| Crystal | System | Method | Remark | Result |
|---|---|---|---|---|
| Sn at the Σ5 (310)/[001] symmetric tilt GB in body-centred cubic Mo | areal solute density 1/0.78 nm⁻² | r2SCAN | not checked against measurements | free-surface segregation energy from a substitutional site in bulk Mo (negative if bound) (solute at its most stable site on either fracture surface) -2.88 eV |
| Sn at the Mo(001)/TiN(001) coincidence interface | area per solute 0.79 nm², supercell with 8:9 surface cells, rotation angle 45°, in-plane strains in TiN of -0.7% and -0.7% | r2SCAN | not checked against measurements; an idealized interface, with no sites tried inside the TiN | free-surface segregation energy from a substitutional site in bulk Mo (negative if bound) (solute on the TiN fracture surface) -0.09 eV |